Crystal & Symmetry & Functional & Result \\
\hline
barium vanadium fluoride (BaV2F12) & C2, No. 5 & r2SCAN+rVV10 & stiffness coefficient c44 0.6 GPa; stiffness coefficient c55 9.1 GPa; stiffness coefficient c66 7.8 GPa; stiffness coefficient c15 -1.4 GPa; stiffness coefficient c25 -0.3 GPa; stiffness coefficient c35 -1.7 GPa \\
bismuth titanium oxide (Bi4Ti3O12) & Aea2, No. 41 & r2SCAN meta-GGA & stiffness coefficient c11 108 GPa; stiffness coefficient c12 59.3 GPa; stiffness coefficient c13 59.1 GPa; stiffness coefficient c22 197 GPa; stiffness coefficient c23 17.8 GPa; stiffness coefficient c33 123 GPa \\
AuBaLaSSe2 & Cmcm, No. 63 & r2SCAN+rVV10 & stiffness coefficient c11 103 GPa; stiffness coefficient c12 37.8 GPa; stiffness coefficient c13 26.1 GPa; stiffness coefficient c22 72.2 GPa; stiffness coefficient c23 37.4 GPa; stiffness coefficient c33 102 GPa \\
intermetallic Nb3Mn2Al3 & Immm, No. 71 & r2SCAN meta-GGA & stiffness coefficient c44 111 GPa; stiffness coefficient c55 111 GPa; stiffness coefficient c66 104 GPa \\
yttrium iridium telluride (Y5IrTe4) & I4/mmm, No. 139 & r2SCAN+rVV10 & stiffness coefficient c11 105 GPa; stiffness coefficient c12 61.4 GPa; stiffness coefficient c13 36.0 GPa; stiffness coefficient c33 111 GPa; stiffness coefficient c44 29.2 GPa; stiffness coefficient c66 77.6 GPa \\
C10H10CuN6O6 & P-1, No. 2 & r2SCAN+rVV10 & stiffness coefficient c45 10.1 GPa; stiffness coefficient c46 -5.4 GPa; stiffness coefficient c56 0.0 GPa \\
rubidium gallium hydride (RbGaH2) & Pnma, No. 62 & r2SCAN meta-GGA & stiffness coefficient c44 13.4 GPa; stiffness coefficient c55 13.5 GPa; stiffness coefficient c66 11.5 GPa \\
Mg2Ni2In3 & C2/m & r2SCAN meta-GGA & stiffness coefficient c46 0.8 GPa \\
barium copper scandium telluride (BaCuScTe3) & P21/m, No. 11 & r2SCAN+rVV10 & stiffness coefficient c11 52.3 GPa; stiffness coefficient c12 30.3 GPa; stiffness coefficient c13 30.3 GPa; stiffness coefficient c22 89.2 GPa; stiffness coefficient c23 21.4 GPa; stiffness coefficient c33 75.6 GPa \\
C7H14BiNO2S2 & P21, No. 4 & r2SCAN+rVV10 & stiffness coefficient c11 23.4 GPa; stiffness coefficient c12 8.3 GPa; stiffness coefficient c13 10.4 GPa; stiffness coefficient c22 25.6 GPa; stiffness coefficient c23 7.8 GPa; stiffness coefficient c33 22.7 GPa \\
Sr2Nb2O7 & Cmcm & r2SCAN meta-GGA & stiffness coefficient c11 333 GPa; stiffness coefficient c12 73.9 GPa; stiffness coefficient c13 111 GPa; stiffness coefficient c22 172 GPa; stiffness coefficient c23 61.8 GPa; stiffness coefficient c33 247 GPa \\
TlAgV2O6 & C2/c & r2SCAN meta-GGA & stiffness coefficient c46 -2.5 GPa \\